Simulation summary

OH-terminated amorphous SiO₂ (4.1 OH nm⁻²), band of the Si-O stretch of OH bonded to Si (mixed with the motion of the slab's own bonds; symmetric Si-O stretch of OH bonded to Si; the lower in wavenumber of 2 such; one mode per cell) at the reacting site after the step O-H* + SiMe3Cl → O-SiMe3* + HCl, 1.5 nm² cell | r2SCAN+rVV10 (remark: not checked against measurements; one small patch, and a learned potential made the glass; the product may have lower forms) | IR intensity per cell from the dynamic dipole normal to the surface 23 km/mol
InGaZnO4 (P2/m), Rh on Ga's site, with its cations ordered, net spin 1 μB at charge +1 and 2 μB at charge 0 | HSE (remark: such barriers missed their lab check, and real ones can be far lower) | classical barrier to electron trapping by the defect in charge state +1, from configuration-coordinate curves 0.02 eV | Marcus barrier height for electron trapping at the defect with charge +1 0.03 eV | Marcus barrier for hole capture in charge state 0 0.02 eV
zeta-diniobium pentoxide, Moᵢ center | HSE (remark: a lower state may be missing; a further charge may be stable; this method missed its lab check) | most positive stable charge state 6 e | lowest charge state that is stable 0.00 e
SiO₂ layer on Si₀.₅Ge₀.₅(001) strained to match silicon in-plane, Si dangling bond (backed by two Si and one Ge, a centre of the Pb family) near the interface, 0.9 Å into the Si0.5Ge0.5 from interface 1, total charge 0, reaction: Si• + H2 → Si-H + H | RPBE (remark: one path at one site in one model; the released atom ends up bonded, not free; the same calculation in HSE06 missed its lab check) | energy at the top of the minimum-energy path relative to the unreacted neutral dangling bond and isolated H₂ 1.62 eV | ΔE(∞), reactants and products each at infinite separation 1.35 eV
SiCl₄ on F/H-terminated AlN(101̄0) (one F atop every surface Al, one H atop every surface N), coverage 1.08 per nm², intact | rev-vdW-DF2//r2SCAN+rVV10 (remark: not checked against measurements) | adsorption energy (negative if bound) -0.38 eV
gas-phase reaction Ti(NMe2)3(OiPr) → Ti(NMe2)3 + OiPr | r2SCAN-D4//PBE0-D3(BJ) (remark: not checked against measurements) | reaction enthalpy for bond cleavage at 298 K 442.1 kJ/mol
O vacancy at the 180° domain boundary on the (100) plane in polar Pca2₁ HfO₂, with the tetragonal pattern kept and the polar layers in register, charge 0, defect at (0.25, 0.75, 0.25) of the non-polar parent's cell, 3-fold O site, one defect per 51 Å² of wall | HSE06 on r2SCAN+rVV10 geometries (remark: not checked against measurements) | abs(E_domain 1 − E_domain 2) of the defect 0.001 eV
one Pb atom on free-standing graphene with a Stone-Wales defect | r2SCAN+rVV10 (remark: this method missed its lab check) | binding energy at the most stable site, relative to the free atom (positive = bound) 1.02 eV | energy of the transition state for crossing the sheet, with the free atom as zero 7.35 eV | relative energy of the deepest site (zero: Pb atom in its bulk) 2.08 eV | E_f of the penetration transition state (μ_Pb = bulk Pb) 10.45 eV | most favorable site energy, adatom on the perfect sheet as reference -0.55 eV | transition-state energy for passing through the sheet, relative to an adatom on the pristine sheet 7.82 eV
reaction Ir(EtCp)(cod)* → Ir(cyclo[CCH2CH2CHCHCH2CH2CH])(EtCp)* + H* on Ir(111) precovered with 1.2 (EtCp) per nm², 1.61 nm² cell, cod: 1,5-cyclooctadiene | rev-vdW-DF2 | C–H distance in the transition state, breaking bond 1.68 Å | abs(ν_imag) at the TS, rigid slab 826 1/cm | total net Bader charge of the adsorbed species in the TS geometry 0.05 e | ZPE correction to the forward barrier -0.17 eV
EtCpH* on Co(0001), EtCpH: 1-ethylcyclopentadiene | rev-vdW-DF2 | shortest interfacial C–Co bond, adsorbate C to surface Co 2.02 Å | maximum C-C bond length within the adsorbate 1.53 Å
BuPO3H2 adsorbed on Si(100)-(2×1), with one Cl on each dimer atom, coverage 0.42 per nm², intact | HSE06-D3//r2SCAN+rVV10 (remark: not checked against measurements; at best metastable, as a reacted form is lower in r2SCAN+rVV10; a bond of the surface opens) | adsorption energy (negative if bound) -0.88 eV
cubic scandium sesquioxide (Ia3̄), Alᵢ center, in the growth that favours it most, with chemical potentials relative to the elements of -0.14 eV for Al | r2SCAN with HSE06 band edges (remark: a lower state may be missing; not checked against measurements) | E_form at the VBM (q = +1) 0.53 eV | E_form at the VBM (q = 0) 5.08 eV | E_form at the VBM (q = -1) 10.95 eV
amorphous Al2O3 with 7.2 F per nm², reaction F* + MoOCl4 → Cl* + MoOFCl3, 1.11 nm² cell | optB88-vdW//r2SCAN+rVV10 (remark: r2SCAN+rVV10 missed its lab check on barriers; a lower path may exist; one patch of a glass that a learned potential made; the slab has a lower form) | energy of the transition state with respect to the separated reactants -0.29 eV
initially clean Cu(111) after adsorption of 13.7 F atoms per nm², 0.66 nm² cell | RPBE//r2SCAN+rVV10 (remark: a rebuilt layer, which a real surface needn't reach; r2SCAN+rVV10 missed its lab check on level shifts) | electron work function 6.01 eV | modification-induced work function change, ΔΦ 1.35 eV
O-decorated bcc Mo(110)/fcc Cu(111) interface (45.2 O atoms per nm²), listed from the bottom up, matched at 11:14 surface cells, strained by up to 1.7%, each crystal's close-packed rows turned from the last one's by 4° | r²SCAN (remark: this method missed its lab check; an idealized interface; a lower structure may exist) | smallest work of separation among the possible fracture planes 0.76 J/m2
SiFN(CH₃)₂(a) → N(CH₃)₂(a) + SiF(a) on the (110) face of CsCl-prototype RuSi terminated by both Ru and Si | rev-vdW-DF2 (remark: not checked against measurements) | reaction energy with each species adsorbed separately 0.90 eV